{"compound": "In3N2P", "space_group": "P3m1", "method": "PET-OMat-S (machine-learned potential)", "volume [Å³/atom]": 19.2}
{"compound": "cubic TiO2 (titanium dioxide)", "space_group": "Fd-3m", "system": "(001) in-plane biaxial strain of +2.25%", "method": "LDA", "remark": "without LO-TO splitting", "top optical phonon [cm-1]": 996, "lab value": "unstrained TiO2 (rutile, P42/mnm): highest zone-centre phonon = 826 cm⁻¹ (B2g, highest Raman-active mode)"}
{"compound": "orthorhombic KScTi2O6", "space_group": "Pmm2", "method": "revPBE", "remark": "doubtful: it includes the strain energy of another functional's geometry", "energy of formation [eV/atom]": -2.77}
{"compound": "rhombohedral YSc2Al2N5", "space_group": "R3m", "method": "PBEsol", "volume [Å³/atom]": 10.6}
{"compound": "orthorhombic MgSnTa2O8", "space_group": "Amm2", "system": "(010) in-plane biaxial strain of -0.5%", "method": "PBE", "longest distance from Ta to its first shell of neighbours [Å]": 2.140, "strain normal to the (010) plane [%]": 0.372}
{"compound": "monoclinic Co2GeSi", "space_group": "P21", "system": "(001) in-plane biaxial strain of +1%", "method": "PBEsol", "calculated band gap [eV]": 0.00}
{"compound": "trigonal TiNb3Ru6Al2", "space_group": "P-3m1", "method": "r2SCAN", "energy of formation [eV/atom]": -0.69}
{"compound": "orthorhombic HfTi2TaSi4", "space_group": "Pmmm", "system": "pressure: 16 GPa", "method": "r2SCAN", "volume [Å³/atom]": 14.1}
{"compound": "tetragonal Li2HCl", "space_group": "P4/mbm", "method": "PBE", "remark": "doubtful: the cell is unstable against strain in DFT", "elastic constant C11 [GPa]": -432.0, "elastic constant C12 [GPa]": 508.3, "elastic constant C13 [GPa]": -8.81, "elastic constant C33 [GPa]": 139.2, "elastic constant C44 [GPa]": -22.58}
{"compound": "LiMo3S6", "space_group": "P-3m1", "system": "at 1.5 GPa", "method": "PBEsol", "density of states within about 0.2 eV of the Fermi level [states/eV per atom]": 0.543}
{"compound": "lonsdaleite (carbon)", "method": "r2SCAN", "shear modulus (Hill average) [GPa]": 555.8, "Young's modulus (Hill average) [GPa]": 1182, "elastic constant C11 [GPa]": 1247, "elastic constant C12 [GPa]": 93.92, "elastic constant C13 [GPa]": 7.93, "lab value": "C (cubic, Fd-3m): shear modulus = 532.23 GPa (298 K); C (diamond, Fd-3m): Young's modulus = 1143 GPa (CVD)"}
{"compound": "tetragonal AgCuSn", "space_group": "I4mm", "system": "pressure: 16 GPa", "method": "r2SCAN", "density of states within about 0.2 eV of the Fermi level [states/eV per atom]": 0.240, "mean Fermi velocity [10⁵ m/s]": 11.46}
{"compound": "monoclinic WMoO6", "space_group": "Pm", "system": "(001) in-plane biaxial strain of -2%", "method": "PBE0@PBE", "calculated band gap [eV]": 3.27}
{"compound": "rhombohedral CoGe (cobalt monogermanide)", "space_group": "R-3m", "system": "(11-20) in-plane biaxial strain of +1%", "method": "PET-OMat-S (machine-learned potential)", "energy relative to the unstrained cell [meV/atom]": 1.616, "mean in-plane stress, positive in tension [GPa]": 2.036}
{"compound": "orthorhombic SnWO5", "space_group": "Pmc21", "method": "PBEsol", "volume [Å³/atom]": 16.0}
{"compound": "monoclinic ScCu2InO4", "space_group": "C2/m", "system": "(010) in-plane biaxial strain of -1.5%", "method": "PBEsol", "lattice constant a [Å]": 11.46, "lattice constant b [Å]": 3.295, "lattice constant c [Å]": 5.567, "density [g/cm³]": 5.620, "mean distance to the nearest neighbour [Å]": 1.892, "shortest distance from In to its first shell of neighbours [Å]": 2.160}